DFT results

With DFT (r2SCAN), we obtain for Nb2Ni3Co (R-3m) an incompressibility of 236 GPa. With DFT-PBEsol, we obtain for Nb2TaMo (Fm-3m) an incompressibility of 211 GPa. With DFT-PBEsol, we obtain for La2Au3Ga (Pmm2) an incompressibility of 84 GPa. Calculations on ScTi2InC (P4/mmm) with SOGGA yield an incompressibility of 140 GPa. With DFT (r2SCAN), we obtain for Au2HPS4 (P1) an incompressibility of 7 GPa. With rVV10, we obtain for Y2GeBrCl (C2/m) an incompressibility of 31 GPa. Calculations on Ti3GaC (Cmcm) with DFT-PBEsol yield an incompressibility of 158 GPa. With SevenNet-0 (machine-learned potential), we obtain for ordered MnS0.8Se0.2 (Cm) (remark: not the ground state) an incompressibility of 55 GPa.